Computed values

| crystal | symmetry | method | remark | result |
|---|---|---|---|---|
| Ca4Rh | I4_1/amd, tetragonal | r²SCAN | - | density of electronic states at εF 0.54 per eV per atom |
| YZnSn | P6_3/mmc, hexagonal | r²SCAN | metallic, and in good metals electrons carry most of the heat | κe (Wiedemann–Franz, 300 K) 23 W/(m·K); B/G ratio 1.45; longitudinal acoustic velocity 4.56 km s⁻¹; shear wave velocity 2.74 km s⁻¹; Debye sound velocity vD 3.03 km s⁻¹; Debye temperature (ΘD) 316 K; κph,min 0.69 W/(m·K) |